First-principles data

Crystal; Symmetry; System; Theory; Remark; Result
amorphous indium zinc oxide with an atomic In:Zn ratio of 1:2; -; "In atom (bonded to 5 O; to 6 O without the defect; 3.77 Å from the defect) at interstitial H (charge -1; as a hydroxyl; nearest metals Zn at 2.2 Å, Zn at 2.4 Å, Zn at 2.5 Å, In at 2.7 Å and In at 2.7 Å)"; DFT (r2SCAN); "not checked against measurements; a learned potential made the glass; metals trap two of the electrons, and in HSE06 such forms are almost never as stable as charge +1; includes a lasting rearrangement of the glass; without the cell's charged background, about 0.2 eV higher per unit of positive charge; with the core hole its sign may differ"; "ΔE_B(In 1s, initial state) with respect to the pristine-film In average 0.34 eV; In 1s binding energy shift without final-state effects, relative to the same atom in the absence of the defect 0.45 eV"
AlN; F-43m; cleavage on the (111) plane, with a stepped cut in a cell of 6.18 × 6.18 Å at 60°; DFT (r2SCAN); "not checked against measurements; may depend on the slab's thickness"; relaxed cleavage energy (sum over both faces, most stable structure found in r2SCAN) 6.04 J/m²
amorphous Ga-Zn oxide (Ga:Zn = 5:1); -; defect-free, quenched sample 4; r2SCAN ΔSCF; "such values missed their lab check; a learned potential made the glass"; "offset of the mean oxygen 1s minus gallium 2p binding-energy difference from the crystalline beta-Ga2O3 value -0.10 eV; Δ[E_B(O 1s) − E_B(Zn 2p)] (mean binding energies, relative to crystalline ZnO) -0.20 eV"
As substituted for Si at the metastable variant of the coincidence-lattice interface joining tetragonal MoSi2(110) to O-terminated α-quartz SiO2(0001); -; one solute atom per 1.59 nm², matched at 9:7 surface cells, rotated by 19°, SiO2 strained by 4.4% and 4%; DFT (r2SCAN); "this method missed its lab check; an idealized interface, with no sites tried inside the SiO2; the partner has distorted; the clean interface may be only metastable; may not be fully relaxed; the host has moments that may be an artifact; the conductor would break within itself first; the fracture surfaces are metastable; the bare oxygen-rich face may have a lower form"; "Rice-Wang change in cleavage work per impurity atom (negative when embrittling), impurity left on the MoSi2 side of the cleaved interface -1.44 eV; areal change in work of separation caused by the solute (negative if embrittling), solute on the MoSi2 fracture surface -0.14 J/m²"
Ni(Me-amd)2 adsorbed on Al/Ni-terminated NiAl(110) precovered with 2.4 Me-amd per nm²; -; 1.64 nm² cell, Me-amd: N,N'-dimethylacetamidinate; rev-vdW-DF2; "this method missed its lab check on clean surfaces; an adsorbed state may be short-lived"; adsorbate binding energy (negative = attractive) -1.69 eV
aqueous Si–Si bond cleavage in SiF3-SiH3 (a cluster model of silicon) by H2O with the assistance of H3PO4; -; 3 further explicit waters, etchant at 1 mol/L, associative path; r2SCAN-D4/SMD//B3LYP-D4; this method missed its lab check; "ΔG of the reactant complex vs. separated reactants (25 °C) 15.7 kJ mol⁻¹; ΔG‡(TS1) relative to separated reactants (Si–O formation + 2 H transfers, 25 °C) 33.5 kJ mol⁻¹; ΔG(separated reactants → intermediate adduct) at 25 °C 12.2 kJ mol⁻¹; free energy of the second transition state (Si–Si bond breaking, 2 hydrogen transfers) with respect to the isolated reactants at 25 °C 105.2 kJ mol⁻¹; ΔG(separated reactants → product complex) at 25 °C -86.5 kJ mol⁻¹"
amorphous In-Zn oxide (In:Zn = 2:1); -; "In atom (with a share of the trapped electrons; neighbours O at 2.10, 2.15, 2.21 and 2.58 Å; H at 2.30 Å; nearest metal In at 2.87 Å; 1.75 Å from the defect) at an O vacancy holding one H (charge -1; as H on metal; the missing O was bonded to 3 In; nearest metals In at 1.8 Å, In at 2.1 Å, In at 2.7 Å, In at 3.5 Å and In at 3.6 Å)"; HSE06 on r2SCAN geometries; "such values missed their lab check, which had only other elements; a learned potential made the glass; it may ionize in a larger cell; metals trap two of the electrons, and in HSE06 such forms are almost never as stable as charge +1"; "¹¹⁵In NMR quadrupolar coupling parameter C_Q -236 MHz; EFG asymmetry parameter η 0.52"
interstitial oxygen near the interfaces of a HfO2/SiO2 bilayer dielectric on Si(110); -; 0.7 Å into the amorphous SiO2 from interface 1, the upper (110) face of Si against SiO2, bonded to 2 Si at charge 0, bonded to 2 Si at charge -2; hybrid DFT (HSE06); "one site in one model; its rebonding leaves an atom further out short of a bond; its depth differs with its charge; this method missed its lab check"; isotropic part of the 29Si hyperfine tensor at the atom with the largest spin, charge state -1 -376.3 MHz
ditungsten nitride (W2N); No. 141; suspended (001)-oriented film, 1.18 nm in thickness,, 18 atomic layers, both faces W-terminated and cut 0.14 Å above the next N layer, 300 K, current along the less conductive in-plane <100> axis; PBEsol + non-self-consistent spin-orbit coupling on rescaled r2SCAN geometries; not checked against measurements; "ballistic conductance per unit width 7.97 G₀/nm; conductance per unit cross-section in the ballistic limit 0.526 ×10¹⁵ S/m²; ballistic conductance per unit area relative to bulk 0.591; relative conductivity σ/σ_bulk (constant-τ approximation, same τ for both) 0.382"
acac elimination, SiHOC(CH3)(CHC(CH3)(O))* → acac* + SiH*, on Sc/Si-terminated ScSi(010) (c < a < b axis convention); -; acac: acetylacetonate; harmonic transition-state theory on RPBE//rev-vdW-DF2; -; "log10 of the rate constant of the forward reaction in s⁻¹ at 200 °C 10.2; log10 of the rate constant of the forward reaction in s⁻¹ at 300 °C 10.7; log10 of the rate constant of the forward reaction in s⁻¹ at 400 °C 11.1; log10 of the reverse rate constant in s⁻¹ at 300 °C, per site at unit coverages 1.6"
gaseous In(C5Me5)Me2; -; name: dimethyl(pentamethylcyclopentadienyl)indium; binary-encounter-Bethe (BEB) theory on G0W0 levels//ωB97X-D3(BJ); not checked against measurements; "total cross section for ionization by electron impact at 50 eV 37.7 Å²; total cross section for ionization by electron impact at 70 eV 39.4 Å²; total cross section for ionization by electron impact at 100 eV 38.0 Å²; total cross section for ionization by electron impact at 200 eV 29.8 Å²; total cross section for ionization by electron impact at 500 eV 17.4 Å²; total cross section for ionization by electron impact at 1000 eV 10.6 Å²"
Si(100)-(2×1), with one F on each dimer atom; -; one impact of a neutral 5 eV F atom, incident along the normal, aimed at a point 0.1 Å from the highest Si atom, on a line that passes 0.59 Å from F 1.5 Å above the top and 0.10 Å from Si at the top, slab at 0 K, depths below the host's highest atom, negative above it; r2SCAN molecular dynamics; "the total energy wasn't well conserved; one trajectory, not a mean"; "kinetic energy carried by the projectile 80.2 fs into the trajectory 1.59 eV; kinetic energy carried by the projectile 101.6 fs into the trajectory 0.50 eV; kinetic energy carried by the projectile 169.9 fs into the trajectory 0.40 eV; kinetic energy carried by the projectile 264 fs into the trajectory 0.46 eV; kinetic energy carried by the projectile 276.6 fs into the trajectory 0.12 eV; kinetic energy carried by the projectile 349.1 fs into the trajectory 1.32 eV"
amorphous indium zinc oxide with an atomic In:Zn ratio of 1:5; -; "Zn atom (neighbours O at 1.98, 1.98 and 2.00 Å; H at 1.69 Å; nearest metal Zn at 2.92 Å; 1.69 Å from the defect) at an O vacancy holding two H (charge +2; as one H on metal and a hydroxyl; the missing O was bonded to 2 In and 2 Zn; nearest metals Zn at 1.9 Å, Zn at 1.9 Å, In at 2.6 Å, In at 2.9 Å and Zn at 3.3 Å)"; LAK ΔSCF on r2SCAN geometries; "not checked against measurements; a learned potential made the glass; without the cell's charged background, about 0.2 eV higher per unit of positive charge"; core-electron binding energy shift ΔCEBE of Zn 2p from the Zn mean in the defect-free film 0.14 eV
m-zirconia; -; Au incorporated on the Zr sublattice, charge +2, spin 1/2, about C1 symmetry, nucleus: O with 1 Au at 2.04 Å and 3 Zr at 2.19 to 2.42 Å, 2.71 Å from the atom with the most spin; PBEsol on HSE06 geometries; -; "¹⁷O isotropic hyperfine coupling constant -1.96 MHz; anisotropic part b of the ¹⁷O hyperfine interaction (A∥ = a_iso + 2b) -5.09 MHz; e²qQ/h for ¹⁷O -7.58 MHz; local spin population from Voronoi analysis 0.030 electrons"
reaction AlH(N(CH3)2)* → Al(N(CH3)2)* + H* on Al/Cu-terminated η2-CuAl(001) (axes b < c < a); -; -; harmonic transition-state theory on optB88-vdW//rev-vdW-DF2; the same calculation in rev-vdW-DF2 missed its lab check on barriers; "log10 of the rate constant of the forward reaction in s⁻¹ at 200 °C 4.4; log10 of the rate constant of the forward reaction in s⁻¹ at 300 °C 6.0; log10 of the rate constant of the forward reaction in s⁻¹ at 400 °C 7.0; log10 of the reverse rate constant in s⁻¹ at 300 °C, per site at unit coverages 8.0"
the reaction Al(CH3CH(CH2)CH3)2* → Al(CH3CH(CH2)CH3)* + CH3CH(CH2)CH3* on Al/Ru-terminated RuAl(110); -; -; optB88-vdW//rev-vdW-DF2; the same calculation in rev-vdW-DF2 missed its lab check; activation energy (E_a) relative to the adsorbed reactant state 0.14 eV